First-principles data

Task: estimate the B3LYP-D4/C-PCM result for the second intermediate in the aqueous oxidation of the Ge-Ge bond of GeH(OH)2-GeH3 (a cluster model of germanium) by H2SO5 (3 further explicit waters, etchant at 1 mol/L, its parts already together, multistep oxidation; at this point: adduct).
Answer: d(Ge–Ge) for the bond to the leaving group 2.442 Å

Q: What does B3LYP-D4/C-PCM give for the second transition state in the aqueous oxidation of the Ge-Ge bond of Ge(GeH3)(OH)2-GeH3 (a cluster model of germanium) by peracetic acid (3 further explicit waters, etchant at 1 mol/L, multistep oxidation; at this point: 2 Ge-O bonds form, Ge-Ge breaks and O-O breaks)?
A: The d(Ge–Ge) for the bond to the leaving group is 2.574 Å, the magnitude of the imaginary vibrational frequency is 490 cm-1, the r(Ge–O, forming) is 3.230 Å and the bond angle between the attacking and departing groups is 90 degrees.

Q: What does B3LYP-D4/C-PCM give for the first transition state in the aqueous cleavage of the Ge-Ge bond of Ge(OH)2F-GeH3 (a cluster model of germanium) by OH⁻ (3 further explicit waters, etchant at 1 mol/L, associative path; at this point: Ge-O forms and 2 H transfers)?
A: The d(Ge–Ge) for the bond to the leaving group is 2.435 Å, the magnitude of the imaginary vibrational frequency is 214 cm-1, the r(Ge–O, forming) is 2.258 Å and the bond angle between the attacking and departing groups is 89 degrees.